DFT results

[LDA] CdAg3 [P-6m2]: volume = 16.7 Å³/atom
[HSE06] MnAlSn intermetallic [Pnma], (001) plane strained biaxially by -0.8%: lowest optical phonon at the zone centre (negative if imaginary) = 102.7 cm⁻¹